First-principles data

YRuO₄ (yttrium ruthenium oxide) (P2/c) by r²SCAN -> density 5.84 g/cc, energy of cohesion 5.91 eV/atom
Cs₂MnBr₄ (cesium manganese bromide) (Cmc2₁) by r2SCAN+U+rVV10 -> density 3.61 g/cc, E_hull (compound itself excluded from the hull) 93 meV atom⁻¹; vs experiment: Cs2MnBr4 (orthorhombic, Pnma): density = 3.81 g/cm³ (flotation)
Er-Co-Sn compound ErCoSn (Pnma) by PBE -> density 9.72 g/cc, E_hull (compound itself excluded from the hull) 5 meV atom⁻¹, density of states at the Fermi energy 0.81 per eV per atom
ScRh3Zn4 (Cmcm) by r²SCAN -> density 8.97 g/cc, energy of cohesion 3.82 eV/atom, density of states at the Fermi energy 0.284 per eV per atom
Zr-Fe compound Zr₃Fe (Cmcm) by PBE -> density 6.85 g/cc, E_hull (compound itself excluded from the hull) -15 meV atom⁻¹, energy of cohesion 6.00 eV/atom, density of states at the Fermi energy 1.10 per eV per atom
cubic GdNiSb by r²SCAN -> density 8.66 g/cc, energy of cohesion 4.69 eV/atom
Eu₃O₈P₂ (P3̄) by r2SCAN+rVV10 -> density 5.02 g/cc, E_hull (compound itself excluded from the hull) 158 meV atom⁻¹, energy of cohesion 5.85 eV/atom
F₂Li₆MgMoO₆ (Immm) by r²SCAN -> density 3.54 g/cc, E_hull (compound itself excluded from the hull) 26 meV atom⁻¹, energy of cohesion 4.79 eV/atom
ZrTc2Te (Fm-3m) by r2SCAN+rVV10 -> density 10.28 g/cc, E_hull (compound itself excluded from the hull) 323 meV atom⁻¹, energy of cohesion 5.68 eV/atom, density of states at the Fermi energy 0.07 per eV per atom
Mo2H (P-3m1) by r²SCAN -> density 9.55 g/cc, E_hull (compound itself excluded from the hull) 216 meV atom⁻¹, energy of cohesion 4.32 eV/atom, density of states at the Fermi energy 0.85 per eV per atom
Ca₃NP (Pm3̄m) by PBE -> density 2.61 g/cc, E_hull (compound itself excluded from the hull) 31 meV atom⁻¹, energy of cohesion 3.93 eV/atom
Cu₂ZnTcO₆ (copper zinc technetium oxide) (Fmmm) by r²SCAN -> density 6.00 g/cc, E_hull (compound itself excluded from the hull) 60 meV atom⁻¹, energy of cohesion 4.45 eV/atom, density of states at the Fermi energy 0.02 per eV per atom